Simulation summary

K–Lu pair (neutral atoms, isolated), unrestricted formalism, lowest electronic state obtained
functional: scalar-relativistic r²SCAN
twice the total spin projection (2S_z) at 1.8 Å: 2
twice the total spin projection (2S_z) at 2 Å: 2
twice the total spin projection (2S_z) at 2.2 Å: 2
twice the total spin projection (2S_z) at 2.4 Å: 2
twice the total spin projection (2S_z) at 2.6 Å: 2
twice the total spin projection (2S_z) at 2.8 Å: 2